DFT results

According to r²SCAN+D3(BJ), an atomically thin sheet of AsSe₂ in C2/m (2-layer slab) has a CBM effective mass of 0.23 m0. According to vdW-DF-C09, Y substituting for La in LaCuHf2N4 in Cmcm (1 in 6) (remark: doubtful: it includes the strain energy of another functional's geometry) has a substitution energy of -0.06 eV. At the r²SCAN level, a neutral Au vacancy in Co2AuSe4 in I41/amd (28-atom cell) shows an average outward breathing displacement of the defect's nearest neighbours of -0.061 angstrom and a maximum host-atom displacement of 0.063 angstrom. According to PBEsol, the (001) face of Ba₂NbN₃ in C2/c (film thickness 19.7 Å) has a CBM depth below vacuum of 1.95 eV. At the LDA level, indium on the tin site (In(Sn)) (6-fold site) in YV₆Sn₆ in P6/mmm (dopant: In, 5.56%) shows a density of states within about 0.4 eV of the Fermi energy of 0.637 states/eV per atom. According to PBEsol, zirconium on the hafnium site (ZrHf) in Hf₂TiTaN in P4/mmm (1 of 12 replaced) has a density of states within about 0.4 eV of the Fermi energy of 0.754 states/eV per atom. According to LDA, the (101̄0) face of Ti₂GaC MAX phase in P6₃/mmc (film thickness 13.2 Å) has a density of states within about 0.2 eV of the Fermi energy of 0.560 states/eV per atom. At the r²SCAN+rVV10 level, HgInCl in I4/mmm shows a density of states within about 0.4 eV of the Fermi energy of 0.082 states/eV per atom.